an isolated pair of neutral He and Sn atoms, lowest electronic state found
functional: scalar-relativistic r2SCAN
E(HOMO) at a distance of 2.4 Å: -4.37 eV
E(HOMO) at a distance of 2.6 Å: -4.38 eV

gas-phase electron-impact dissociative ionization e + TiF$_3$(NH$_3$) → TiF$_2$(NH$_3$)⁺ + F + 2e
functional: PBE0-D3(BJ)//ωB97X-D3(BJ)
remark: not checked against measurements
thermochemical reaction threshold ΔE(0 K): 12.42 eV

gas-phase oxidative addition MoCp(CO)(NO) + H2O → MoHCp(OH)(CO)(NO)
functional: ωB97M-V//ωB97X-D3(BJ) (ωB97X-V for some structures)
Eckart tunneling correction factor for the highest transition state at 100 °C: 2.4
Eckart tunneling correction factor for the highest transition state at 200 °C: 1.8
Eckart tunneling correction factor for the highest transition state at 300 °C: 1.5
Eckart tunneling correction factor for the highest transition state at 400 °C: 1.3

alpha-TeO2 in P41212, interstitial H
functional: r2SCAN meta-GGA
Bader charge of the H atom in charge state +1: 0.59 e
Bader charge of the H atom in charge state -1: 0.50 e

aqueous cleavage of the Si-O bond of Si(OH)-O at a corner of the cage Si4O6, whose other corners bear H (a cluster model of SiO2) by OH⁻, 3 additional explicit water molecules, 1 M etchant, associative mechanism
functional: r2SCAN-D4/SMD//B3LYP-D4
remark: this method missed its lab check
Gibbs free energy of the reactant complex relative to the separated reactants at 25 °C: -37.2 kJ mol⁻¹
relative Gibbs free energy of TS1 (Si-O bond forming and 2 H transfers, 25 °C, separated reactants set to zero): 23.0 kJ mol⁻¹
Gibbs energy of the addition intermediate at 25 °C measured from the isolated reactants: -25.5 kJ mol⁻¹
G(TS2) − G(separated reactants) for the Si–O bond-breaking step at 25 °C: -18.9 kJ mol⁻¹
Gibbs free energy of the product complex relative to the separated reactants at 25 °C: -103.7 kJ mol⁻¹

an O vacancy holding one H in amorphous In-Ga-Zn oxide (In:Ga:Zn = 2:3:1), charge -1, with H bonded to Ga at 1.58 Å, and 2.50 Å from the nearest O
functional: r2SCAN meta-GGA
remark: a learned potential made the glass; this method's wavenumbers just missed their lab check
highest harmonic wavenumber of H: 1844 cm⁻¹
Q$_B$(H): -0.44 e

Ge_Ru in the first atomic plane of stepped Ru(10$\bar{1}$5)
functional: rev-vdW-DF2
vertical offset of Ge above the highest atoms of the clean substrate: 0.07 angstrom
distance of Ge from the ideal lattice position: 0.07 angstrom
d$_{min}$(Ge–Ru): 2.63 angstrom
partial charge on Ge from Bader analysis: 0.05 e
largest shift in a host atom's position: 0.08 angstrom

Ru interstitial in a-La$_2$O$_3$, q = +4, E$_F$ = E$_g$/2 above the VBM, average of the lowest-energy sites of all cells
functional: DD-PBE0 on r2SCAN geometries
remark: not checked against measurements; a learned potential made the glass; the glass settled further in some cells; this method may prefer other sites
solution energy relative to a free ruthenium atom: -3.79 eV

an O vacancy in a stack of amorphous HfO2 between TaN(001) electrodes, 7.7 Å from the electrode's outer plane at interface 1, in the amorphous HfO2, at a site bonded to 4 Hf, 8.0×10¹³ per cm²
functional: r2SCAN meta-GGA
remark: one site in one model; only metastable here
defect charge state q at the Fermi level of the electrode: 0.00 e
Bader electrons gained by the electrode from the defect: 0.00
minimum Hf–Hf separation across the vacancy: 3.01 angstrom

hydrogenated amorphous silicon carbide (SiC:H) with 42% H (modelled as Si40C44H60), reaction Si-CH3 + H2O → Si-OH + CH4 of one molecule with one Si-CH3 bond, at one 1.88 Å bond picked as typical, with the attacked Si bonded to 1 H and 3 C, and the leaving C to 3 H and 1 Si at angles of 109°, 111° and 115° to the bond
functional: r2SCAN+rVV10
remark: not checked against measurements; the glass is a bond-switching model
pre-reactive complex energy relative to the separated reactants (free molecule and empty glass): 0.02 eV

(0001) surface of 4H-SiC with every top-layer Si atom terminated by a single OH, adsorbed product of the step O-H* + HfCl4 → O-HfCl3* + HCl, θ = 1.02 nm⁻²
functional: r2SCAN on r2SCAN+rVV10 geometries
remark: an idealized termination; the product may have lower forms
adsorbate-induced vacuum level shift relative to the adsorbate-free surface: 1.32 eV

In-Ga-Zn oxide (amorphous, 2:1:1 metal atomic ratio), In atom (bonded to 6 O at 2.04 to 2.58 Å), sample 5, generated by quenching, no defect introduced
functional: r2SCAN with semicore states
remark: such values missed their lab check, which had only other elements; a learned potential made the glass
¹¹⁵In C_Q: -229 MHz

CH$_3$OH* → CH$_2$OH* + H* on Mo(110) already carrying 2.7 × 10¹⁴ CH$_2$CHCH$_2$/cm², A = 1.12 nm²
functional: RPBE//rev-vdW-DF2
remark: not checked against measurements
reaction energy at infinite separation of the adsorbed species: -0.06 eV

N-doped amorphous In-Zn-O (one N_O, In:Zn = 1:5), on a fourfold-coordinated O site with Zn (1.98, 2.01 Å) and In (2.16, 2.23 Å) neighbors in the defect-free host
functional: HSE06 hybrid DFT
remark: a learned potential made the glass; not checked against measurements, and a related check on crystals missed; one site in one model
transition level ε(+/-) measured from the VBM: 1.27 eV

α-quartz SiO$_2$ in P3$_2$21, No. 154, complex of Al on the Si site and As on the Si site, charge +1, spin 1/2, about C1 symmetry, nucleus: O with 2 Si at 1.59 to 1.63 Å, 2.58 Å from the atom with the most spin
functional: HSE06 hybrid DFT
remark: HSE06, which gave the structure, may spread the hole too far
¹⁷O HFC principal value A$_{ii}$ (lowest in magnitude): 10.9 MHz
¹⁷O A-tensor eigenvalue of intermediate magnitude: 11.1 MHz
¹⁷O principal hyperfine coupling constant (largest in magnitude): -30.3 MHz
core spin-polarisation contribution to A$_{iso}$(¹⁷O): 11.4 MHz

polar orthorhombic Hf$_{0.5}$Zr$_{0.5}$O$_2$ (space group 29) with cation-site Be at 3.12% and compensating O vacancies on 1.56% of the O sublattice, (001) thin film under -2% biaxial strain, one quasirandom Zr$_{16}$Hf$_{15}$BeO$_{63}$ supercell
functional: r2SCAN+rVV10
remark: not checked against measurements
unit-cell dimension a: 5.139 angstrom
b-axis lattice constant: 4.937 angstrom
c: 5.146 angstrom